RPBE//r2SCAN+rVV10 run on NiCl2(10-14), reaction Ni* + SMe2(g) → Ni(SMe2)* at a top Ni atom (originally bonded to 5 Cl), 1.44 nm² cell (remark: not checked against measurements) finished: reaction energy of the ligand's uptake = -0.39 eV
ωB97M-V//ωB97X-D3(BJ) run on gas-phase dissociative ionization e⁻ + SnCl3(OPh) → SnCl3 + OPh⁺ + 2 e⁻ (remark: not checked against measurements) finished: thermochemical threshold at 0 K = 10.88 eV
r2SCAN+rVV10 run on bare Ru(0001), reaction [C4H4S]* + Ru(tmm)(CO)3 → [C4H4S]Ru(tmm)(CO)2* + CO (Ru(tmm)(CO)3 = tricarbonyl(trimethylenemethane)ruthenium) at a full inhibitor layer of thiophene (bound by thiophene → C4H4S*; 2.5 per nm²), 1.57 nm² cell (remark: an unconfirmed saddle) finished: atoms-in-molecules (AIM) charge of the reacting S atom at the transition state = -0.17 e, atoms-in-molecules (AIM) charge of the reacting Ru atom at the transition state = 0.82 e, atoms-in-molecules (AIM) charge of the reacting C atom at the transition state = 0.59 e
RPBE ΔSCF on r2SCAN+rVV10 geometries run on clean Mo(110) surface, C atom (in CO; bonded to O, and to 3 Mo of the surface) of the adsorbed product of the step Ru(dmbd)(CO)3 → Ru(dmbd)(CO)2* + CO* (dmbd = 2,3-dimethylbutadiene), adsorbed at a surface density of 0.89 × 10¹⁴ per cm² (remark: not checked against measurements; the product may have lower forms) finished: C 1s XPS chemical shift vs. C bonded to O and Ru in the free Ru(dmbd)(CO)₃ molecule, corrected by adding the bare surface's work function = -3.76 eV
r2SCAN-D4//ωB97X-D3(BJ) run on gaseous MoCp(OH)2, name: (cyclopentadienyl)dihydroxomolybdenum (remark: not checked against measurements) finished: vertical detachment energy (VDE) of the anion = 0.90 eV
HSE06 on r2SCAN geometries run on single Al interstitial in low-density amorphous SiO₂, charge state 0, averaged over cells (remark: not checked against measurements; the glass is a bond-switching model) finished: barrier to diffuse 10 Å from its lowest-energy site = 2.31 eV
r2SCAN + T-matrix and Boltzmann transport run on 4H-silicon carbide in P6₃mc, Li_Si center, 4H structure, k site of the Si sublattice, defect charge -3, 1e20 defects per cm³, BTE-RTA at 300 K, phonon-carrier scattering excluded (remark: this method missed its lab check on dopants that give free carriers; the defect's scattering is probably a little low) finished: frequency at which the cumulative κL reaches 50% of its total = 3.9 THz, phonon mean free path (MFP) at which cumulative κ reaches 50% of the total = 900 nm
GGA-PBEsol run on calcium disilicide (CaSi₂) in R3̄m, Si–vacancy pair on the Ca sublattice (remark: not checked against measurements) finished: pairing energy (Ca vacancy and Si on Ca's site, positive if bound) = 0.14 eV
scalar-relativistic PBE0 run on an isolated pair of neutral Co and Pb atoms, lowest electronic state found, relative to the separate atoms (remark: not checked against measurements) finished: E_int at R = 0.8 Å = 481.1 eV, E_int at R = 0.9 Å = 297.6 eV
optB88-vdW//rev-vdW-DF2 run on NH adlayer on Si-terminated TiSi₂ (C54) (111), lateral cell area: 1.36 nm² (remark: not checked against measurements; the surface itself rearranges) finished: mean reaction energy per adsorbate for forming the adlayer from NH₃(g) and H₂(g), at 2.2 nm⁻² = -0.60 eV, mean reaction energy per adsorbate for forming the adlayer from NH₃(g) and H₂(g), at 4.4 nm⁻² = -0.56 eV, mean reaction energy per adsorbate for forming the adlayer from NH₃(g) and H₂(g), at 11.0 nm⁻² = -0.58 eV, mean reaction energy per adsorbate for forming the adlayer from NH₃(g) and H₂(g), at 13.2 nm⁻² = -0.60 eV, mean reaction energy per adsorbate for forming the adlayer from NH₃(g) and H₂(g), at 15.4 nm⁻² = -0.56 eV, mean reaction energy per adsorbate for forming the adlayer from NH₃(g) and H₂(g), at 16.1 nm⁻² = -0.56 eV
HSE06-D3(BJ)//r2SCAN+rVV10 with a ωB97M-V cluster correction run on Ge(100)-(2×1), with one H on each dimer atom, etch step (*Ge)2(*GeH)GeH + H2O(g) + NH3(g) → (*Ge)2(*GeH)Ge(OH) + H2(g) + NH3(g) (H2O replacing H, with NH3 as the proton's relay), 1.28 nm² cell (remark: not checked against measurements) finished: co-adsorption energy of the two reactant molecules (negative if bound) = -0.67 eV, energy of reaction for infinitely separated reactants and products = 0.08 eV, energy change on forming the adsorbed products from the separated reactants = -0.39 eV, energy cost of releasing both volatile products from the surface into the gas phase = 0.47 eV
HSE06 on r2SCAN geometries run on amorphous In-Ga-Zn oxide (In:Ga:Zn = 1:3:6), Zn atom (neighbours O at 1.89, 1.91, 2.12 and 2.15 Å; H at 1.71 Å; nearest metal Ga at 2.85 Å; 1.71 Å from the defect) at interstitial H (charge 0; as H on metal; nearest metals Zn at 1.7 Å, Zn at 1.7 Å, Ga at 2.5 Å, Zn at 2.9 Å and In at 3.4 Å) (remark: a learned potential made the glass; the structure isn't a minimum in HSE06; the isotropic part lacks core polarization; this form is never the stable one in HSE06) finished: isotropic value of the ⁶⁷Zn hyperfine A tensor = -60.5 MHz, ⁶⁷Zn hyperfine tensor eigenvalue closest to zero = -40.5 MHz, principal value of A(⁶⁷Zn) with the second-largest magnitude = -64.3 MHz, principal value of A(⁶⁷Zn) with the largest magnitude = -76.6 MHz
r2SCAN with HSE06 band edges run on GaAl₇N₈ (gallium aluminum nitride) in Cm, Si_Ga center, ordered alloy, under the most favorable growth conditions for the defect, Δμ_Si = -1.24 eV and Δμ_Ga = 0 eV relative to the elemental phases (remark: not checked against measurements) finished: defect formation energy at the valence band maximum (q = +1) = -2.77 eV, defect formation energy at the valence band maximum (q = -1) = 8.18 eV, defect formation energy at mid-gap = -0.16 eV
scalar-relativistic MP2 run on Li + Be system (two neutral atoms in free space), lowest-energy electronic solution found, classical scattering integral over the repulsive part of the pair potential, energy as ECM (remark: not checked against measurements) finished: cross section for momentum transfer at an energy of 100 eV = 0.689 Å², cross section for momentum transfer at an energy of 300 eV = 0.269 Å², cross section for momentum transfer at an energy of 1000 eV = 0.0692 Å²
HSE run on indium arsenide (InAs), Si_In center, in the q = +1 charge state finished: onsite force constant Φii of the silicon atom along any direction = 11.0 eV/Å²
harmonic transition-state theory on RPBE//rev-vdW-DF2 run on CNH₂* dissociation into NH₂* and C* on the Co/Si-terminated CoSi(100) surface (remark: the surface itself rearranges) finished: log10 of the backward rate constant in site⁻¹ s⁻¹ at 300 °C and unit coverages = 2.6
HSE06 on r2SCAN+rVV10 geometries run on antipolar orthorhombic Pbca HfO₂ with a neodymium cation fraction of 6.25% and a compensating oxygen-vacancy concentration of 1.56% of O sites, cell and ions relaxed to zero stress, single Hf₃₀Nd₂O₆₃ SQS cell (remark: not checked against measurements; 4f levels left out) finished: calculated energy gap (counting any defect levels) = 5.68 eV
transition-state theory on HSE06-D3(BJ)//r2SCAN+rVV10 run on Cu₂O(100) surface bearing 5.6 bridging OH groups per nm², representing the native oxide of copper, tricarbonyl(cycloheptatriene)molybdenum adsorbed, slab cell with a surface area of 1.43 nm² (remark: not checked against measurements) finished: Arrhenius E_des for intact molecular desorption at 250 °C = 0.96 eV, log10[k_des,mol (s⁻¹)] at 150 °C = 6.5, log10[k_des,mol (s⁻¹)] at 250 °C = 8.7, log10[k_des,mol (s⁻¹)] at 350 °C = 10.2, log10[k_des,mol (s⁻¹)] at 450 °C = 11.2
ωB97M-V//ωB97X-D3(BJ) run on reaction AlF(NH₂)(g) → Al(NH₂)(g) + F(g) (remark: not checked against measurements) finished: BDE(0 K) = 4.73 eV
PBEsol + Landauer transport run on C at the Σ5 (210)[001] symmetric tilt grain boundary in fcc Cu, interstitial, 3.5 solute atoms per nm² (remark: the same calculation in r2SCAN missed its lab check on pure metals' clean boundaries) finished: solute-induced increase in specific grain boundary resistance = 0.26 fΩ m², ASR (area-specific resistance) = 0.400 fΩ m², mean electron reflection probability = 31.7 %, Landauer conductance per unit area = 0.7920 ×10¹⁵ S/m²
r²SCAN run on amorphous In-Ga-Zn oxide (In:Ga:Zn = 4:1:1), O atom (bonded to 2 In and 1 Ga; to 3 In and 1 Ga without the defect; 1.72 Å from the defect) at interstitial H (charge +1; as a hydroxyl; nearest metals In at 2.4 Å, In at 2.8 Å, In at 2.8 Å, In at 2.9 Å and Ga at 3.0 Å) (remark: not checked against measurements; a learned potential made the glass; without the cell's charged background, about 0.2 eV higher per unit of positive charge; with the core hole its sign may differ) finished: O 1s XPS binding energy shift (initial-state approximation) referenced to the mean of all O sites in the defect-free film = 0.08 eV, initial-state O 1s core-level binding energy shift relative to the same atom in the defect-free structure = 0.02 eV
rev-vdW-DF2 run on F-covered Mo₃Si(110) surface with Si termination (atomic F adlayer), lateral cell area: 1.35 nm² (remark: not checked against measurements; the surface itself rearranges) finished: mean energy of formation per adsorbate from F₂(g) at 8.9 per nm² = -3.72 eV, mean energy of formation per adsorbate from F₂(g) at 11.8 per nm² = -3.67 eV, mean energy of formation per adsorbate from F₂(g) at 14.8 per nm² = -3.62 eV
scalar-relativistic Hartree-Fock run on In + Sn system (two neutral atoms in free space), head-on impact, CM-frame energies, lowest electronic state obtained (remark: not checked against measurements) finished: classical turning point at 1000 eV = 0.727 Å, classical turning point at 3000 eV = 0.525 Å
HSE06 (partly with r2SCAN force constants) + T-matrix and Boltzmann transport run on beta-Si3N4 in P63/m, Au on Si's site, charge -3, Au relaxed off the site, no free-carrier scattering, 1e20 defects/cm³ (remark: the same calculation in r2SCAN missed its lab check on dopants that give free carriers; the defect's scattering is probably a little low; this method makes the pure crystal's conductivity far too high) finished: average inverse relaxation time for phonon-defect scattering at 2 THz (force-constant change ΔK only) = 1.9 ns⁻¹, average inverse relaxation time for phonon-defect scattering at 3 THz (force-constant change ΔK only) = 32 ns⁻¹, average inverse relaxation time for phonon-defect scattering at 4 THz (force-constant change ΔK only) = 120 ns⁻¹, average inverse relaxation time for phonon-defect scattering at 6 THz (force-constant change ΔK only) = 260 ns⁻¹, average inverse relaxation time for phonon-defect scattering at 8 THz (force-constant change ΔK only) = 250 ns⁻¹, average inverse relaxation time for phonon-defect scattering at 12 THz (force-constant change ΔK only) = 210 ns⁻¹
DD-PBE0 run on N on O's site in amorphous In-Ga oxide (In:Ga = 1:1), mean over sites (remark: a learned potential made the glass; not checked against measurements, and a related check on crystals missed; a single hole may be bound too weakly) finished: effective two-electron correlation energy (U_eff) = -0.18 eV
RPBE run on gallium nitride (GaN) in P6₃mc, wurtzite, [0001] tension at a fixed hydrostatic pressure of 4 GPa, other stress components relaxed, stress and strain relative to the hydrostatic state finished: true stress in tension at 13.8% strain = 30.9 GPa, true stress in tension at 15% strain = 30.8 GPa, true stress in tension at 15.6% strain = 29.9 GPa, true stress in tension at 16.2% strain = 29.1 GPa, true stress in tension at 17.5% strain = 26.4 GPa
r2SCAN+rVV10 run on Cr adatom on suspended graphene with a 5-7 tilt grain boundary (misorientation angle 21.8°), at its adsorption site (remark: this method missed its lab check) finished: vertical distance from the sheet midplane = 1.63 Å
HSE06 on r2SCAN geometries run on In-Ga-Zn oxide (amorphous, 4:2:3 metal atomic ratio), Ga atom (bonded to 4 O; 3.26 Å from the defect) at an O vacancy holding two H (charge +2; as one H on metal and a hydroxyl; the missing O was bonded to 1 In, 1 Ga and 2 Zn; nearest metals Ga at 1.8 Å, Zn at 2.1 Å, In at 2.5 Å, Zn at 2.9 Å and Zn at 3.5 Å) (remark: such values missed their lab check; a learned potential made the glass) finished: ⁷¹Ga QCC (C_Q) = 13.5 MHz
detailed balance with unit sticking on optB88-vdW//rev-vdW-DF2 run on WBr₅/t-WSi₂(112) (Si-terminated) (remark: the same calculation in rev-vdW-DF2 missed its lab check on binding energies) finished: log10(k_des/s⁻¹) at 200 °C = -16.9, log10(k_des/s⁻¹) at 300 °C = -10.8, log10(k_des/s⁻¹) at 400 °C = -6.6
r2SCAN+rVV10 run on one Mg atom on free-standing graphene with a divacancy whose 4 rim atoms are replaced by O, where it lands (remark: the spin state depends on the k-mesh) finished: atomic moment of magnesium by Hirshfeld analysis = 0.76 Bohr magnetons, total magnetisation = 1 Bohr magnetons
PBE0-D3(BJ)//ωB97X-D3(BJ) run on loss of Br⁻ from FeBr₂ on gas-phase electron attachment to leave neutral FeBr (remark: not checked against measurements; a ground state's spin is unsure) finished: thermochemical threshold at 0 K = 0.79 eV
r2SCAN+rVV10 run on amorphous SiO₂ with a surface Si-CH₃ density of 4.1 nm⁻², etch step (*O)2Si(CH3)2 + HF(g) + H2O(g) → (*O)SiF(CH3)2 + *OH + H2O(g) (HF breaking the Si-O back bond, with H2O as the proton's relay), fourfold-coordinated Si, initially 1.64/1.65 Å from its O neighbors and 1.84/1.85 Å from its C neighbors, 1.65 Å bond dissociates, 1.45 nm² simulation cell (remark: this method missed its lab check on barriers; a lower adsorbed state, with the proton already passed, may exist; may include the release of crowding strain; one patch of a glass that a learned potential made; one site of one small amorphous model) finished: E_act (adsorbed reactants → TS) = 1.25 eV